{"compound": "amorphous InGaZnO4 generated with a cooling rate of 3 K/ps", "system": "Ga atom (bonded to 4 O at 1.84 to 1.87 Å), defect-free, quenched sample 6", "method": "r2SCAN with semicore states", "remark": "such values missed their lab check; a learned potential made the glass", "quadrupole coupling C_Q of ⁷¹Ga [MHz]": 12.2}
{"compound": "amorphous In-Ga mixed oxide with a molar In-to-Ga ratio of 1:2", "system": "Ga atom (bonded to 4 O at 1.84 to 1.90 Å) (the higher in coupling of 2 such), defect-free, quenched sample 4", "method": "r2SCAN with semicore states", "remark": "such values missed their lab check; a learned potential made the glass", "quadrupole coupling C_Q of ⁷¹Ga [MHz]": 18.9}
{"compound": "amorphous In-Ga mixed oxide with a molar In-to-Ga ratio of 1:1", "system": "Ga atom (neighbours O at 1.84, 1.87 and 1.87 Å; H at 1.67 Å; nearest metal Ga at 2.98 Å; 1.67 Å from the defect) at an O vacancy holding one H (charge +1; as H on metal; the missing O was bonded to 3 Ga; nearest metals Ga at 1.7 Å, Ga at 2.0 Å, Ga at 2.3 Å, Ga at 3.3 Å and In at 3.5 Å)", "method": "r2SCAN meta-GGA", "remark": "such values missed their lab check; a learned potential made the glass", "quadrupole coupling C_Q of ⁷¹Ga [MHz]": -11.4, "field-gradient asymmetry η": 0.56}
{"compound": "amorphous 3:2:1 indium-gallium-zinc oxide", "system": "Ga atom (bonded to 6 O at 1.91 to 2.16 Å), defect-free, quenched sample 5", "method": "LAK on r2SCAN geometries", "remark": "such values missed their lab check; a learned potential made the glass", "quadrupole coupling C_Q of ⁷¹Ga [MHz]": 16.2}
{"compound": "amorphous Ga-Zn mixed oxide with a molar Ga-to-Zn ratio of 5:1", "system": "Ga atom (bonded to 5 O; 3.94 Å from the defect) at an O vacancy with one H 3.9 Å away (charge -1; as H on metal; the missing O was bonded to 2 Ga and 2 Zn; the metals nearest to the vacant site are Ga at 1.4 Å, Ga at 1.7 Å, Ga at 2.1 Å, Ga at 3.0 Å and Ga at 3.6 Å)", "method": "r2SCAN meta-GGA", "remark": "such values missed their lab check; a learned potential made the glass; metals trap two of the electrons; the sign means little, as η is near 1", "quadrupole coupling C_Q of ⁷¹Ga [MHz]": 13.8, "field-gradient asymmetry η": 0.92}
{"compound": "a-Ga2O3", "system": "Ga atom (bonded to 4 O at 1.81 to 1.86 Å), defect-free, quenched sample 7", "method": "LAK on r2SCAN geometries", "remark": "such values missed their lab check; a learned potential made the glass", "quadrupole coupling C_Q of ⁷¹Ga [MHz]": 16.7}
{"compound": "amorphous In-Ga-Zn oxide (In:Ga:Zn = 2:3:1)", "system": "Ga atom (bonded to 4 O at 1.82 to 1.87 Å), defect-free, quenched sample 6", "method": "LAK on r2SCAN geometries", "remark": "such values missed their lab check; a learned potential made the glass", "quadrupole coupling C_Q of ⁷¹Ga [MHz]": 12.0}
{"compound": "amorphous Ga-Zn mixed oxide with a molar Ga-to-Zn ratio of 2:1", "system": "Ga atom (bonded to 4 O; 3.36 Å from the defect) at an O vacancy holding two H (charge 0; as two H on metals; the missing O was bonded to 2 Ga and 1 Zn; nearest metals Ga at 2.0 Å, Zn at 2.0 Å, Ga at 2.3 Å, Ga at 3.2 Å and Ga at 3.2 Å)", "method": "HSE06 on r2SCAN geometries", "remark": "such values missed their lab check; a learned potential made the glass", "quadrupole coupling C_Q of ⁷¹Ga [MHz]": -20.5}
{"compound": "amorphous In-Ga mixed oxide with a molar In-to-Ga ratio of 1:5", "system": "Ga atom (bonded to 5 O at 1.85 to 2.10 Å), defect-free, quenched sample 6", "method": "r2SCAN with semicore states", "remark": "such values missed their lab check; a learned potential made the glass", "quadrupole coupling C_Q of ⁷¹Ga [MHz]": -22.0}
{"compound": "amorphous 1:4:1 indium-gallium-zinc oxide", "system": "Ga atom (bonded to 4 O; 3.31 Å from the defect) at an O vacancy holding two H (charge +2; as one H on metal and a hydroxyl; the missing O was bonded to 2 Ga and 1 Zn; nearest metals Ga at 1.9 Å, Ga at 2.2 Å, Zn at 2.6 Å, Ga at 3.0 Å and Ga at 3.6 Å)", "method": "LAK on r2SCAN geometries", "remark": "such values missed their lab check; a learned potential made the glass; the sign means little, as η is near 1", "quadrupole coupling C_Q of ⁷¹Ga [MHz]": -18.9}
{"compound": "amorphous Ga-Zn mixed oxide with a molar Ga-to-Zn ratio of 1:1", "system": "Ga atom (neighbours O at 1.82, 1.82 and 1.87 Å; H at 1.66 Å; nearest metal Ga at 3.05 Å; 1.66 Å from the defect) at an O vacancy holding one H (charge +1; as H on metal; the missing O was bonded to 2 Ga and 1 Zn; nearest metals Ga at 1.8 Å, Zn at 2.0 Å, Ga at 2.8 Å, Ga at 3.5 Å and Ga at 3.6 Å)", "method": "LAK on r2SCAN geometries", "remark": "such values missed their lab check; a learned potential made the glass", "quadrupole coupling C_Q of ⁷¹Ga [MHz]": -12.0, "field-gradient asymmetry η": 0.44}
{"compound": "amorphous In-Ga mixed oxide with a molar In-to-Ga ratio of 2:1", "system": "Ga atom (bonded to 5 O at 1.88 to 2.02 Å), defect-free, quenched sample 7", "method": "LAK on r2SCAN geometries", "remark": "such values missed their lab check; a learned potential made the glass", "quadrupole coupling C_Q of ⁷¹Ga [MHz]": 14.8}
{"compound": "amorphous 2:1:2 indium-gallium-zinc oxide", "system": "Ga atom (bonded to 4 O; to 5 O without the defect; 2.06 Å from the defect) at an O vacancy (charge +2; the missing O was bonded to 2 In, 1 Ga and 1 Zn; nearest metals Ga at 2.1 Å, Zn at 2.4 Å, In at 2.4 Å, In at 2.7 Å and Ga at 3.0 Å)", "method": "HSE06 on r2SCAN geometries", "remark": "such values missed their lab check; a learned potential made the glass; includes a lasting rearrangement of the glass", "quadrupole coupling C_Q of ⁷¹Ga [MHz]": -22.2}
{"compound": "amorphous In-Ga mixed oxide with a molar In-to-Ga ratio of 3:1", "system": "Ga atom (bonded to 5 O at 1.87 to 2.07 Å), defect-free, quenched sample 5", "method": "LAK on r2SCAN geometries", "remark": "such values missed their lab check; a learned potential made the glass", "quadrupole coupling C_Q of ⁷¹Ga [MHz]": -24.9}
{"compound": "amorphous In-Ga-Zn oxide (In:Ga:Zn = 1:3:2)", "system": "Ga atom (bonded to 4 O; 3.90 Å from the defect) at an O vacancy holding two H (charge +2; as one H on metal and a hydroxyl; the missing O was bonded to 1 Ga and 3 Zn; nearest metals Zn at 1.8 Å, Zn at 1.9 Å, Ga at 2.2 Å, Zn at 2.9 Å and Ga at 3.3 Å)", "method": "LAK on r2SCAN geometries", "remark": "such values missed their lab check; a learned potential made the glass", "quadrupole coupling C_Q of ⁷¹Ga [MHz]": 12.7}
{"compound": "amorphous 1:3:6 indium-gallium-zinc oxide", "system": "Ga atom (bonded to 4 O; 3.93 Å from the defect) at an O vacancy holding one H (charge +1; as H on metal; the missing O was bonded to 1 Ga and 3 Zn; nearest metals Zn at 1.6 Å, Ga at 2.3 Å, Zn at 2.5 Å, Ga at 3.0 Å and Zn at 3.2 Å)", "method": "LAK on r2SCAN geometries", "remark": "such values missed their lab check; a learned potential made the glass", "quadrupole coupling C_Q of ⁷¹Ga [MHz]": 18.2}